Crystal	System	Functional	Remark	Energy change on moving the solute from a substitutional site in bulk NiSi₂ to the most stable segregation site [eV]
Al substituting for Ni at the coincidence interface of Si-terminated NiSi2(111) with O-terminated α-quartz SiO2(0001)	0.88 nm² of interface per solute atom, surface cell ratio 7:4, relative rotation 19.1°, residual SiO₂ strain 2.4% / 2.4%	RPBE	not checked against measurements; an idealized interface, with no sites tried inside the SiO2; the partner has distorted	-1.22
substitutional P on the Si site at the NiSi₂(111)/3C-SiC(111) coincidence interface (both sides Si-terminated)	1.13 nm² of interface per solute atom, surface cell ratio 9:13, relative rotation 13.9°, residual SiC strain 2.9% / 2.9%	RPBE	not checked against measurements; an idealized interface, with no sites tried inside the SiC	-0.61